First-principles data

Q: What does PBEsol give for TaRh7 in Fm-3m?
A: The near-Fermi-level density of states (DOS, window half-width ≈ 0.2 eV) is 0.970 states/eV per atom, the G_VRH is 164.3 GPa, the Young's modulus (Voigt–Reuss–Hill average) is 415.1 GPa, the stiffness matrix element C11 is 451.6 GPa, the stiffness matrix element C12 is 211.8 GPa and the stiffness matrix element C44 is 203.0 GPa.

Task: estimate the r2SCAN result for intermetallic Ni₃CuAl₂ in P4/mmm.
Answer: near-Fermi-level density of states (DOS, window half-width ≈ 0.2 eV) 0.503 states/eV per atom, direction-averaged ω_p 5.692 eV, intraband plasma frequency ω_p (E ∥ ab) 6.209 eV, Drude plasma energy ħω_p along the c axis 4.482 eV, bulk resistivity × MFP, directional mean 8.484 10⁻¹⁶ Ω m² and basal-plane ρλ 7.683 10⁻¹⁶ Ω m²

Q: What does WC give for tantalum molybdenum nitride (Ta₂MoN₃) in R32 (+2% [0001] uniaxial strain)?
A: The near-Fermi-level density of states (DOS, window half-width ≈ 0.2 eV) is 0.402 states/eV per atom.

Q: What does LDA give for intermetallic Ti₂Cu in I4/mmm?
A: The near-Fermi-level density of states (DOS, window half-width ≈ 0.2 eV) is 0.632 states/eV per atom and the average Fermi velocity is 3.255 10⁵ m/s.

Q: What does r2SCAN give for B19 WIr ((010) in-plane biaxial strain of -2.25%, no out-of-plane cell relaxation)?
A: The near-Fermi-level density of states (DOS, window half-width ≈ 0.2 eV) is 0.559 states/eV per atom, the average Fermi velocity is 6.282 10⁵ m/s, the strain energy is 44.27 meV per atom and the avg. in-plane stress (+ = tension) is -22.49 GPa.

Q: What does HISS+SOC give for W2P3 in P-6m2?
A: The near-Fermi-level density of states (DOS, window half-width ≈ 0.2 eV) is 0.161 states/eV per atom.

Task: estimate the HSE06 result for TaMo2Mn in Immm.
Answer: near-Fermi-level density of states (DOS, window half-width ≈ 0.2 eV) 0.429 states/eV per atom, average Fermi velocity 7.523 10⁵ m/s, G_VRH 126.7 GPa, Young's modulus (Voigt–Reuss–Hill average) 327.4 GPa, ν_VRH 0.292 and polycrystalline longitudinal sound velocity 6.014 km/s

Q: What does PBEsol give for intermetallic ScMo₂Al₄ in I4/mmm?
A: The near-Fermi-level density of states (DOS, window half-width ≈ 0.2 eV) is 0.508 states/eV per atom, the G_VRH is 91.03 GPa, the Young's modulus (Voigt–Reuss–Hill average) is 225.5 GPa, the stiffness matrix element C11 is 247.7 GPa, the stiffness matrix element C12 is 107.3 GPa and the stiffness matrix element C13 is 67.80 GPa.

Task: estimate the BLYP result for D03 Cu₃Al (-0.75% [111] uniaxial strain).
Answer: near-Fermi-level density of states (DOS, window half-width ≈ 0.2 eV) 0.270 states/eV per atom, average Fermi velocity 12.03 10⁵ m/s, strain energy 0.432 meV per atom and σ (uniaxial, tension positive) -1.576 GPa

Q: What does PBEsol give for intermetallic Cd₉Li in P4/mmm?
A: The near-Fermi-level density of states (DOS, window half-width ≈ 0.2 eV) is 0.331 states/eV per atom, the stiffness matrix element C11 is 61.03 GPa, the stiffness matrix element C12 is 54.90 GPa, the stiffness matrix element C13 is 46.71 GPa, the stiffness matrix element C33 is 42.48 GPa and the stiffness matrix element C44 is -14.08 GPa.

Q: What does r2SCAN+D4 give for intermetallic CaMg₂Cu₄ in I4/mmm?
A: The near-Fermi-level density of states (DOS, window half-width ≈ 0.2 eV) is 0.325 states/eV per atom.

Task: estimate the rev-vdW-DF2 result for Ru2AgGa4 in I4/mmm.
Answer: near-Fermi-level density of states (DOS, window half-width ≈ 0.2 eV) 0.456 states/eV per atom

Task: estimate the HISS result for intermetallic La₂AuAl₇ in P4mm (remark: doubtful: the average over energy may be far from the value at the Fermi level itself, and can even change the other way).
Answer: near-Fermi-level density of states (DOS, window half-width ≈ 0.2 eV) 0.285 states/eV per atom

Task: estimate the PBEsol result for intermetallic Cu₅Ga in Cmmm.
Answer: near-Fermi-level density of states (DOS, window half-width ≈ 0.2 eV) 0.319 states/eV per atom, G_VRH 48.70 GPa, Young's modulus (Voigt–Reuss–Hill average) 132.4 GPa, ν_VRH 0.359, polycrystalline longitudinal sound velocity 4.935 km/s and polycrystalline transverse sound velocity 2.314 km/s

Q: What does TPSS give for CoAsS in Pmn2₁ (+2.4% shear, axes [010] and [001])?
A: The near-Fermi-level density of states (DOS, window half-width ≈ 0.2 eV) is 0.070 states/eV per atom.

Q: What does SOGGA give for intermetallic Zr₂TiCu in P4/mmm?
A: The near-Fermi-level density of states (DOS, window half-width ≈ 0.2 eV) is 0.784 states/eV per atom and the average Fermi velocity is 3.046 10⁵ m/s.